At the DFT-PBEsol level, K2Tl3InI6 (space group C2) shows a lowest Γ-point phonon frequency excluding acoustic modes (imaginary reported as negative) of 22.50 cm-1, a ⟨ε∞⟩ of 5.218 and a mean long-wavelength refractive index of 2.284.
At the DFT-PBEsol level, BaZrN2 (space group P4/nmm) shows an E_f of -1.41 eV/atom.
According to DFT-r2SCAN, CaCu2GaAl (space group I-4m2) has a density ρ of 4.998 g/cm³, a nearest-neighbor distance averaged over all atoms of 2.599 Å, a cell length a of 4.079 Å, a c-axis lattice parameter of 10.54 Å and a ⟨dNN⟩ (Cu site, 5-fold coordination) of 2.473 Å.
According to DFT-PBEsol, Al3AsSb2 (space group I-4m2) has an E_f of -0.20 eV/atom.
At the r2SCAN+rVV10 level, V3AlC2 (space group P63/mmc) shows a V/N of 10.8 Å³/atom.
According to mBEEF, PdSnF6 (space group R-3) (-0.75% biaxial strain in the (0001) plane) has a DOS within ~0.2 eV of EF of 0.817 states/eV per atom, an energy difference ΔE with respect to the unstrained lattice of 0.442 meV atom⁻¹ and a direction-averaged in-plane stress σip (positive for tension) of -0.098 GPa.
At the DFT-PBEsol level, Pb3SSe2 (space group C2/m) shows an E_f of -0.54 eV/atom.
At the TM level, Mg2CdTeSe2 (space group Cc) shows an E_f of -0.88 eV/atom.
At the SevenNet-l3i5 (machine-learned potential) level, Rb2NaZrOF5 (space group I4mm) shows a V/N of 17.6 Å³/atom.
At the RPA@r2SCAN level, MgCdSSe (space group P4/mmm) shows an E_f of -1.15 eV/atom.
According to mBEEF, CaCu3Si (space group I4mm) has a V/N of 16.4 Å³/atom.
According to DFT-PBEsol, ScCuSnS3 (space group Cmc21) has a V/N of 19.2 Å³/atom.
At the mBJ level, GaAl3P3As (space group Pmm2) shows a computed band gap of 2.19 eV.
At the rev-vdW-DF2 level, Cd3Hg3Se2Te2S2 (space group Cm) (remark: doubtful: it includes the strain energy of another functional's geometry) shows a formation energy referenced to the Cm phases of Cd3Hg3Se2Te4 and Cd3Hg3Se2S4 of 9.991 meV atom⁻¹.
According to DFT-r2SCAN, Zn2AlBiO6 (space group R3) (-3% biaxial strain in the (11-20) plane, other dimensions held) (remark: without LO-TO splitting) has a highest Γ-point phonon frequency of 684 cm-1.
According to DFT-PBEsol, Na2SbO3F (space group I4mm) (remark: without LO-TO splitting) has a highest Γ-point phonon frequency of 733 cm-1.
At the PET-OMat-S (machine-learned potential) level, TiAlN2 (space group I41/amd) shows a C44 of 154.2 GPa, a Voigt-Reuss-Hill Poisson ratio ν_VRH of 0.230, a polycrystalline P-wave velocity of 9.895 km s⁻¹, a polycrystalline shear wave velocity of 5.862 km s⁻¹ and a Debye temperature from elastic constants of 925.0 K.
According to DFT-r2SCAN, rock-salt hafnium nitride (+1.8% shear strain between [110] and [001]) has a lowest Γ-point phonon frequency excluding acoustic modes (imaginary reported as negative) of 489.7 cm-1, an e-ph coupling constant of 0.952 and an electron mean free path at 300 K of 4.366 nm.
According to LAK, hexagonal Pd2Ge (space group P-62m) (-1% biaxial strain in the (0001) plane) has a DOS within ~0.2 eV of EF of 0.225 states/eV per atom, an energy difference ΔE with respect to the unstrained lattice of 1.373 meV atom⁻¹ and a direction-averaged in-plane stress σip (positive for tension) of -1.262 GPa.
At the DFT-PBEsol level, Sc2Mn2Ni3Rh (space group Fmmm) shows a bulk elastic modulus of 149 GPa.
According to DFT-r2SCAN, LaZrCo2Si2 (space group P-3m1) (-3% biaxial strain in the (0001) plane, other dimensions held) has a lowest Γ-point phonon frequency excluding acoustic modes (imaginary reported as negative) of 72.55 cm-1.
According to DFT-r2SCAN, AgRb2VO4 (space group I-42m) (at 2.5 GPa) has a V/N of 18.0 Å³/atom.
According to DFT-PBEsol, Ba2Cu3P (space group Pmm2) (on the lattice of Ba2Pd3P) has a resistivity ρ at 300 K of 37.1 μΩ-cm.
At the HISS level, Mg2C3 (space group C2/m) (-1.5% biaxial strain in the (100) plane) (remark: without LO-TO splitting) shows a highest Γ-point phonon frequency of 1776 cm-1.